1. amorphous indium gallium zinc oxide with an atomic ratio of In:Ga:Zn = 2:2:1, 14 Zn atoms, no defects, quench #1: HSE06 on r2SCAN geometries (remark: such values missed their lab check; a learned potential made the glass) average absolute nuclear quadrupole coupling constant C_Q of ⁶⁷Zn across all sites 21.4 MHz, mean zinc-67 quadrupolar coupling magnitude C_Q for the 11 atoms with 4 oxygen nearest neighbours 23.7 MHz, mean zinc-67 quadrupolar coupling magnitude C_Q for the 3 atoms with 5 oxygen nearest neighbours 12.7 MHz
2. Si vacancy (V_Si) in an unsupported MoSi2N4 monolayer: hybrid DFT (HSE06) (remark: an unsure charge correction; such values missed their lab check) (−1/−2) defect level above the top of the valence band 1.26 eV, (−1/−2) defect level below the bottom of the conduction band 1.03 eV, (-1/-2) charge transition level relative to the vacuum level -4.54 eV
3. the gas-phase dissociation ZrF(OH)2 → ZrF(OH) + OH: B2GP-PLYP-D3(BJ)//ωB97X-D3(BJ) (remark: not checked against measurements; a ground state's spin is unsure) bond dissociation energy (BDE) at 0 K 5.77 eV
4. amorphous Ga-Zn oxide (Ga:Zn = 1:5), Zn atom (bonded to 4 O at 1.96 to 2.17 Å), defect-free, quenched sample 1: LAK on r2SCAN geometries (remark: such values missed their lab check; a learned potential made the glass; the sign means little, as η is near 1) C_Q(⁶⁷Zn) -15.0 MHz
5. amorphous indium gallium zinc oxide with an atomic ratio of In:Ga:Zn = 2:1:1, Ga atom (bonded to 6 O; 2.32 Å from the defect) at an O vacancy holding two H (charge +2; as one H on metal and a hydroxyl; the missing O was bonded to 4 In; nearest metals In at 2.0 Å, In at 2.3 Å, In at 2.4 Å, In at 2.7 Å and In at 3.6 Å): DFT (r2SCAN) (remark: not checked against measurements; a learned potential made the glass; without the cell's charged background, about 0.2 eV higher per unit of positive charge; with the core hole its sign may differ) Ga 1s BE shift (initial state only) vs. mean Ga BE of the defect-free film 0.19 eV, initial-state Ga 1s core-level binding energy shift relative to the same atom in the defect-free structure 0.31 eV
6. a 2-atom Cu cluster on Ru(0001), lowest form found, unreacted with the surface: DFT (PBEsol) (remark: the same calculation in r2SCAN+rVV10 missed its lab check) average adatom–adatom binding energy per atom of the cluster, isolated-adatom reference (positive = attractive) 0.10 eV, energy required to detach a single atom from the cluster onto the bare surface as an isolated adatom 0.20 eV, formation energy per atom relative to the bulk metal 0.35 eV, E_b/n relative to isolated gas-phase atoms (positive = bound) 3.72 eV
7. clean RuAl(110), surface Al atom (bonded to 6 Ru and 3 Al, and to 2 C and Co of the adsorbate; 0.2 Å below the adsorbate-free surface's top heavy atom) beside intact adsorbed CoCp(CO)2, adsorbate coverage of 1.00 per nm²: RPBE ΔSCF on r2SCAN+rVV10 geometries (remark: its lab check passed, but had no case like this) ΔE_B(Al 2p3/2) relative to the substrate line 0.65 eV
8. pristine Mo(110), reaction HfCp(NMe2)3 → C11H22HfN3* + H* (by C-H scission; HfCp(NMe2)3 = (cyclopentadienyl)tris(dimethylamido)hafnium), 1.12 nm² surface unit cell: rev-vdW-DF2//r2SCAN+rVV10 (remark: r2SCAN+rVV10 missed its lab check on barriers; crowded by its periodic images) activation barrier from the adsorbed state 0.39 eV, transition-state level, with the zero of energy at the separated reactants -2.50 eV